{"compound": "NpPd2Si2", "space_group": "I4/mmm", "system": "(100) surface, 4.0 Å film", "method": "HISS", "remark": "not the ground state", "total magnetic moment per atom [μ_B/atom]": 0.83}
{"compound": "Al4Cu3Co", "space_group": "P4/mmm, no. 123", "method": "r²SCAN", "total magnetic moment per atom [μ_B/atom]": 0.09}
{"compound": "(001)-oriented α-gadolinium sesquisulfide surface", "system": "t_film = 7.5 Å", "method": "HSE", "total magnetic moment per atom [μ_B/atom]": 2.80}
{"compound": "(110)-oriented HgMnK2Cl6 surface", "space_group": "P-1, no. 2", "system": "t_film = 14.4 Å", "method": "r²SCAN", "remark": "not the ground state", "total magnetic moment per atom [μ_B/atom]": 0.50}
{"compound": "Ni2Pt2WMoMn2", "space_group": "Fmmm, no. 69", "method": "WC", "remark": "doubtful", "total magnetic moment per atom [μ_B/atom]": 0.26}
{"compound": "MnPbZnMgO6", "space_group": "R3, no. 146", "method": "PBEsol+U", "total magnetic moment per atom [μ_B/atom]": 0.30}
{"compound": "Ni2Co3", "space_group": "R-3m, no. 166", "method": "GAM", "total magnetic moment per atom [μ_B/atom]": 1.32, "experiment": "Co0.6Ni0.4 (alloy, Fm-3m): saturation moment per atom = 1.33 μB"}
{"compound": "(010)-oriented NiPt3Co4 surface", "space_group": "Immm, no. 71", "system": "t_film = 9.3 Å", "method": "GGA-PBEsol", "total magnetic moment per atom [μ_B/atom]": 1.15}